First-principles data

Q: What does PBEsol + Landauer transport give for the Si-decorated (10-12)[1-210] symmetric tilt grain boundary in hcp Ru (solute in place of Ru, solute density per area 2.92 nm⁻²) (remark: the same calculation in r2SCAN missed its lab check on pure metals' clean boundaries; may not be converged)?
A: The segregation-induced change in GB specific resistance is 0.016 fΩ m², the resistance-area product is 0.560 fΩ m², the mean reflection coefficient for electrons is 49.2 % and the Landauer–Büttiker conductance per unit area is 0.8784 ×10¹⁵ S/m².

Task: estimate the HSE06 on r2SCAN geometries result for an O atom (bonded to 1 In, 1 Ga and 1 Zn at 1.82 to 2.12 Å) in InGaZnO4 in a low-density amorphous state at 5.24 g/cm³ (quenched sample no. 1, free of defects) (remark: such values missed their lab check; a learned potential made the glass).
Answer: C_Q(¹⁷O) 6.17 MHz

Task: estimate the rev-vdW-DF2 result for CH3NCH2 adsorbed on the Mo (110) facet (remark: this method missed its lab check).
Answer: adsorption energy ΔE_ads (exothermic negative) -2.67 eV and formation energy referenced to gas-phase CH4, NH3 and H2 0.44 eV

Q: What does B2GP-PLYP-D3(BJ)//ωB97X-D3(BJ) give for the gas-phase dissociation n-C4H10 → C2H5 + C2H5 (parent molecule: butane) (remark: not checked against measurements)?
A: The BDE at 0 K is 3.58 eV.

Q: What does RPBE//rev-vdW-DF2 give for the reaction WCl6(g) + 7/2 SiH3N(CH3)2(g) → WSi2(s) + 3/2 SiCl4(g) + 7/2 HN(CH3)2(g) + 7/2 H2(g) (remark: this method missed its lab check, putting depositions too far uphill)?
A: The electronic energy change of the reaction, ΔE is -4.08 eV, the Gibbs free energy of reaction at 200 °C and 1 bar partial pressure of each gas is -6.09 eV, the Gibbs free energy of reaction at 300 °C and 1 bar partial pressure of each gas is -6.52 eV and the Gibbs free energy of reaction at 400 °C and 1 bar partial pressure of each gas is -6.95 eV.

Q: What does r2SCAN+rVV10 give for a bilayer of WSSe (S-W-Se from the bottom) on MoSSe (S-Mo-Se from the bottom) sliding from AbA BaB to AbA CbC stacking (stacking written from the bottom layer up, anion sites capitalized, lattice mismatch fully accommodated by strain) (remark: not checked against measurements)?
A: The switchable out-of-plane polarization P_2D (half the absolute change in dipole per area) is 0.071 pC/m, the interlayer Eb (AbA BaB) is 21.80 meV/Å^2, the sliding energy barrier from AbA BaB stacking is 22.90 meV per unit cell, the area-normalised barrier to interlayer sliding from AbA BaB stacking is 2.525 meV/Å^2, the activation barrier Ea along the sliding path from AbA CbC stacking is 4.49 meV per unit cell and the peak interlayer shear stress on sliding from AbA BaB stacking is 548 MPa.

Task: estimate the optB86b-vdW on r2SCAN geometries result for a Ti atom occupying a Hf lattice site in cubic HfN (Fm-3m) (element-rich limits at μi = μi(pure element) or where a vacancy formation energy reaches zero, other compounds neglected) (remark: not checked against measurements).
Answer: Ti impurity formation energy in the Hf-rich limit, referenced to bulk Ti -0.29 eV and Ti impurity formation energy in the N-rich limit, referenced to bulk Ti -1.95 eV

Task: estimate the transition-state theory on rev-vdW-DF2//r2SCAN+rVV10 result for the reaction Mo(CO)6 → MoC6O6(NH2)* (in which the surface's Si-N bond parts, with what it took from the surface in brackets) at a full inhibitor layer of hexafluoroacetylacetone (enol) (bound by Hhfac + NH2* → C5HO2F6* + NH3; 1.7 per nm²), less one molecule per cell, on a-Si3N4 with an areal density of 4.3 per nm² for NH2 and 4.3 per nm² for NH (at a gas pressure of 10 Pa, in a 1.16 nm² simulation cell) (remark: not checked against measurements; its edge-sharing tetrahedra may be unusually reactive; one patch of a glass that a learned potential made; the slab has a lower form; with estimated vibrations).
Answer: log10 of the site-normalised net rate (s⁻¹) at 150 °C, parallel reactions not considered -12.3, log10 of the site-normalised net rate (s⁻¹) at 250 °C, parallel reactions not considered -10.4 and log10 of the site-normalised net rate (s⁻¹) at 350 °C, parallel reactions not considered -10.3

Q: What does r2SCAN+rVV10 give for the reaction OH* + PhPO3H2 → C6H6O3P* + H2O (PhPO3H2 = phenylphosphonic acid) on amorphous Al2O3 with 7.2×10¹⁴ OH/cm² (surface cell area 1.11 nm²) (remark: one patch of a glass that a learned potential made; the slab has a lower form)?
A: The Bader atomic charge of the Al atom taking part in the reaction, at the transition state is 2.59 e and the Bader atomic charge of the H atom taking part in the reaction, at the transition state is 0.66 e.

Task: estimate the ωB97M-V//ωB97X-D3(BJ) result for gaseous Co(OMe) (name: methoxocobalt) (remark: not checked against measurements; a ground state's spin is unsure; spin-contaminated).
Answer: adiabatic ionization potential 7.67 eV, vertical electron affinity EA_v 1.04 eV and EA (adiabatic) 1.15 eV

Q: What does harmonic transition-state theory on rev-vdW-DF2 give for the reaction RhCl(CO)2* → RhCl(CO)* + CO* on Rh(111) precovered with 7.9 CO per nm² (1.01 nm² cell) (remark: this method missed its lab check on clean surfaces' barriers; any barrier to entering the layer is left out; may be too fast, as any rise to the separated fragments isn't counted)?
A: The log10 of the reactive sticking coefficient at 300 °C, neglecting site blocking by the layer is 0.0.

Task: estimate the DFT-PBEsol result for the band of the rock of CH3 bonded to N (mixed with the rock of CH3 bonded to C; the lower in wavenumber of 2 such; 7 modes per cell) at the reacting site after the step Hf(NEtMe)4 → Hf(NEtMe)3* + NEtMe* on clean Si(100)-p(2×2) with buckled dimers (1.2 nm² surface cell) (remark: the product may have lower forms).
Answer: intensity-weighted mean harmonic frequency 1089 1/cm